When one impact of a neutral 25 eV Xe atom on Cl-terminated Si(100)-(2×1) (one Cl per dimer atom) (at normal incidence onto a 0 K slab, aimed 0.1 Å from the highest Si, flight line 0.75 Å from Cl (height 1.9 Å above the top) and 0.10 Å from Si (at the top)) is calculated with RPBE on r2SCAN geometries (remark: not checked against measurements; one trajectory, not a mean), the reaction energy for initial slab + free projectile → relaxed slab + outgoing species at rest is 5.02 eV.